Simulation summary

amorphous SiO2 with 4.1 OH per nm², band of the antisymmetric deformation of CH3 bonded to C (mixed with the scissor of CH2 bonded to two C; 2 modes per cell) at the reacting site before the step O-H* + O-Si(nPr)Cl2* → (O)2Si(nPr)Cl* + HCl (earlier: Si(nPr)Cl3 binds at O-H and loses Cl as HCl), 1.5 nm² cell; PBEsol (remark: not checked against measurements; one small patch, and a learned potential made the glass); IR band intensity per simulation cell (electric field along the surface normal): 2.5 km/mol